First-principles data

When the aqueous cleavage of the Si-F bond of Si(OH)2F-F by water (helped by HF) (3 further explicit waters, etchant at 1 mol/L, associative path) is calculated with ωB97M-V/SMD//B3LYP-D4 (remark: this method missed its lab check), the Gibbs energy of the product complex relative to the separated reactants (25 °C) is 33.4 kJ/mol.

When the cleavage of the Si–O bond by aqueous H2PO4⁻ in the Si(OSiH3)(OH)2-OH cluster model of SiO2 (3 further explicit waters, etchant at 1 mol/L, associative path) is calculated with ωB97M-V/C-PCM//B3LYP-D4 (remark: this method missed its lab check), the Gibbs energy of the product complex relative to the separated reactants (25 °C) is -6.4 kJ/mol.

When the zirconium silicate model compound SiF3-OZr(OH)3 undergoing H3PO4-facilitated Si–O hydrolysis in water (3 further explicit waters, etchant at 1 mol/L, associative path) is calculated with PBE0-D3(BJ)/SMD//B3LYP-D4 (remark: this method missed its lab check; includes the metal's uptake of water; the metal may hold too few waters; forms with a further bridge, which can be much lower, were left out), the Gibbs energy of the product complex relative to the separated reactants (25 °C) is -30.0 kJ/mol.

When the aqueous cleavage of the Al-N bond of AlCl2(H2O)-NHAl(OH)2(H2O) (a cluster model of AlN) by HF2⁻ (3 further explicit waters, etchant at 1 mol/L, a path on which the metal first binds the new group) is calculated with r2SCAN-D4/SMD//B3LYP-D4 (remark: this method missed its lab check; includes the metal's uptake of water; the metal may hold too few waters; forms with a further bridge, which can be much lower, were left out), the Gibbs energy of the product complex relative to the separated reactants (25 °C) is -113.7 kJ/mol.

When the wet-etch step in which HF and H3O⁺ in water jointly break the Zr-O bond of the ZrO2 cluster model Zr(OH)F2-OZr(OH)3 (3 further explicit waters, etchant at 1 mol/L, its parts already together, a path on which the metal first binds the new group) is calculated with LC-ωPBE-D3(BJ)/SMD//B3LYP-D4 (remark: this method missed its lab check; includes the metal's uptake of water; the metal may hold too few waters; forms with a further bridge, which can be much lower, were left out), the Gibbs energy of the product complex relative to the separated reactants (25 °C) is -159.0 kJ/mol.

We ran ωB97M-V/SMD//B3LYP-D4 on HF attack on a Zr(OH)F2-OZr(OH)3 cluster representing ZrO2 with Zr–O bond rupture in aqueous medium (3 further explicit waters, etchant at 1 mol/L, a path on which the metal first binds the new group) (remark: this method missed its lab check; includes the metal's uptake of water; the metal may hold too few waters; forms with a further bridge, which can be much lower, were left out) and found that its Gibbs energy of the product complex relative to the separated reactants (25 °C) is -103.8 kJ/mol.

When the aqueous cleavage of the Ge-Si bond of Ge(OH)2-Si on an edge of a ten-atom cage cut from silicon and capped with H, as on a (100) face, with Si elsewhere (a cluster model of SiGe) by HF2⁻ (3 further explicit waters, etchant at 1 mol/L, associative path) is calculated with LC-ωPBE-D3(BJ)/SMD//B3LYP-D4 (remark: this method missed its lab check), the Gibbs energy of the product complex relative to the separated reactants (25 °C) is 17.6 kJ/mol.

When the aqueous cleavage of the Hf-O bond of Hf(OH)3-OAl(OH)2(H2O) (a cluster model of doped or mixed HfO2) by H2O2 (keeping its O-O bond) (3 further explicit waters, etchant at 1 mol/L, a path on which the metal first binds the new group) is calculated with r2SCAN-D4/SMD//B3LYP-D4 (remark: this method missed its lab check; includes the metal's uptake of water; the metal may hold too few waters; forms with a further bridge, which can be much lower, were left out), the Gibbs energy of the product complex relative to the separated reactants (25 °C) is -90.4 kJ/mol.

We ran PBE0-D3(BJ)/SMD//B3LYP-D4 on the aqueous cleavage of the Si-N bond of Si(NH2)(OH)2-N(SiH3)2 (a cluster model of silicon nitride) by HF with HCl (3 further explicit waters, etchant at 1 mol/L, its parts already together, associative path) (remark: this method missed its lab check) and found that its Gibbs energy of the product complex relative to the separated reactants (25 °C) is -77.8 kJ/mol.

We ran PBE0-D3(BJ)/SMD//B3LYP-D4 on the B-O bond-breaking reaction of water with the borosilicate glass model B(OH)2-OSi(OH)3 in aqueous solution (aided by H3PO4) (3 further explicit waters, etchant at 1 mol/L, associative path) (remark: this method missed its lab check) and found that its Gibbs energy of the product complex relative to the separated reactants (25 °C) is 16.6 kJ/mol.

When the aqueous cleavage of the Si-O bond of Si(OSiH3)(OH)F-OSiH3 (a cluster model of SiO2) by two HF (3 further explicit waters, etchant at 1 mol/L, its parts already together, associative path) is calculated with LC-ωPBE-D3(BJ)/SMD//B3LYP-D4 (remark: this method missed its lab check), the Gibbs energy of the product complex relative to the separated reactants (25 °C) is 19.1 kJ/mol.

When the aqueous oxidation of the Si-As bond of SiH2(OH)-AsH2 (a cluster model of arsenic-doped silicon) by H2O2 with F⁻ (3 further explicit waters, etchant at 1 mol/L, its parts already together, multistep oxidation) is calculated with ωB97M-V/SMD//B3LYP-D4 (remark: this method missed its lab check), the Gibbs energy of the product complex relative to the separated reactants (25 °C) is -375.3 kJ/mol.

We ran LC-ωPBE-D3(BJ)/SMD//B3LYP-D4 on the aqueous cleavage of the Si-O bond of Si(OH)2F-OSiH3 (a cluster model of SiO2) by H3PO4 (6 further explicit waters, etchant at 1 mol/L, associative path) (remark: this method missed its lab check) and found that its Gibbs energy of the product complex relative to the separated reactants (25 °C) is 31.8 kJ/mol.

When the aqueous cleavage of the Ge-Si bond of GeH2(OH)-SiH3 (a cluster model of SiGe) by NH2O⁻ (3 further explicit waters, etchant at 1 mol/L, associative path) is calculated with PBE0-D3(BJ)/SMD//B3LYP-D4 (remark: this method missed its lab check), the Gibbs energy of the product complex relative to the separated reactants (25 °C) is 4.1 kJ/mol.

We ran r2SCAN-D4/SMD//B3LYP-D4 on the aqueous cleavage of the Sc-O bond of ScF2(H2O)-OSc(OH)2(H2O) (a cluster model of Sc2O3) by H2O2 (keeping its O-O bond) (3 further explicit waters, etchant at 1 mol/L, a path on which the metal first binds the new group) (remark: this method missed its lab check; includes the metal's uptake of water; the metal may hold too few waters; forms with a further bridge, which can be much lower, were left out) and found that its Gibbs energy of the product complex relative to the separated reactants (25 °C) is -78.6 kJ/mol.

We ran PBE0-D3(BJ)/SMD//B3LYP-D4 on F⁻-induced Si–N bond scission in Si(OH)3-NHSiH3 (a cluster representing silicon nitride) in water (2 further explicit waters, etchant at 1 mol/L, associative path) (remark: this method missed its lab check) and found that its Gibbs energy of the product complex relative to the separated reactants (25 °C) is -14.8 kJ/mol.